## NaAg3HfS4 (P-43m), +2.25% shear strain between [001] and [110]
MACE-MPA-0+D3(BJ) (machine-learned potential) results
energy relative to the unstrained structure: 0.374 meV per atom
τ: 0.217 GPa

## delafossite silver indium oxide (#166), +1.2% [11̄00] uniaxial strain
PET-OMat-S (machine-learned potential) results
energy relative to the unstrained structure: 0.805 meV per atom
uniaxial stress σ (positive in tension): 1.410 GPa

## 2H-tungsten disulphide (#194), applied [0001]–[112̄0] shear of +1.2%
LDA results
energy relative to the unstrained structure: 0.184 meV per atom
τ: 0.281 GPa

## AgCNO (#63), ε_biax = +0.8% in the (010) plane
LDA results
remark: doubtful: it relaxed to a cell whose proportions differ from the given one's by over 8%
energy relative to the unstrained structure: 0.062 meV per atom
mean biaxial stress (tension positive): 0.336 GPa

## ordered Mg₀.₅Cd₀.₂₅Zn₀.₂₅O (#115), +0.5% [001] uniaxial strain
optPBE-vdW results
energy relative to the unstrained structure: 0.038 meV per atom
uniaxial stress σ (positive in tension): 0.238 GPa

## tetragonal silicon disulfide, +2.25% [110] uniaxial strain
PBEsol results
energy relative to the unstrained structure: 0.865 meV per atom
uniaxial stress σ (positive in tension): 0.579 GPa

## cinnabar-type cadmium telluride (#152), +0.5% [11̄00] uniaxial strain
PBEsol results
energy relative to the unstrained structure: 0.062 meV per atom
uniaxial stress σ (positive in tension): 0.211 GPa

## thortveitite-type scandium disilicate, ε_biax = -3% in the (100) plane
r2SCAN results
energy relative to the unstrained structure: 17.18 meV per atom
mean biaxial stress (tension positive): -8.046 GPa

## chalcopyrite cadmium germanium arsenide (#122), +3% [110] uniaxial strain
LDA results
energy relative to the unstrained structure: 5.375 meV per atom
uniaxial stress σ (positive in tension): 2.318 GPa

## Zn2SnGeP4 (I-4), +2.4% shear strain between [100] and [001]
r2SCAN results
energy relative to the unstrained structure: 2.406 meV per atom
τ: 1.513 GPa

## ZrGeO4 (Cmmm), -0.75% biaxial strain in the (010) plane
rigid-ion Morse (force field) results
energy relative to the unstrained structure: 2.980 meV per atom
mean biaxial stress (tension positive): -5.861 GPa

## ordered ZnS₀.₄Se₀.₆ (#44), +1.2% [010] uniaxial strain
PBEsol results
energy relative to the unstrained structure: 0.792 meV per atom
uniaxial stress σ (positive in tension): 1.002 GPa

## MgZnO2 (Pmn21), +0.8% biaxial strain in the (001) plane
PBEsol results
energy relative to the unstrained structure: 0.509 meV per atom
mean biaxial stress (tension positive): 0.992 GPa

## Cu₄Ti₃ (#139), -1% [001] uniaxial strain
MACE-MPA-0 (machine-learned potential) results
energy relative to the unstrained structure: 0.618 meV per atom
uniaxial stress σ (positive in tension): -1.450 GPa

## stannite CdCu₂SiTe₄ (#121), ε_biax = +2% in the (110) plane
r2SCAN+D3(BJ)-ATM results
energy relative to the unstrained structure: 6.864 meV per atom
mean biaxial stress (tension positive): 1.960 GPa

## scrutinyite-type stannic oxide, applied [010]–[100] shear of +5.4%
PBEsol results
energy relative to the unstrained structure: 12.42 meV per atom
τ: 6.149 GPa